We ran r²SCAN+rVV10 on rhombohedral barium hexafluorotitanate (01-12)/orthorhombic chromium sulfide bromide (001) and found that its work of separation W$_{sep}$ is 0.20 J m-2, its shortest interatomic distance across the interface is 3.20 angstrom and its dipole potential step across the interface is 0.12 eV.
When trigonal lanthanum oxide (0001)/hexagonal gallium(II) sulfide (0001) is calculated with r²SCAN+rVV10, the work of separation W$_{sep}$ is 0.31 J m-2, the shortest interatomic distance across the interface is 3.06 angstrom and the dipole potential step across the interface is 0.02 eV.
When rhombohedral PdCoO$_2$(0001)/trigonal germanium dioxide (10-11) is calculated with r²SCAN+rVV10, the shortest interatomic distance across the interface is 1.96 angstrom.
We ran r2SCAN meta-GGA on V$_3$Sb/c-BN(110) and found that its specific interface energy γ$_i$ is 3.21 J m-2.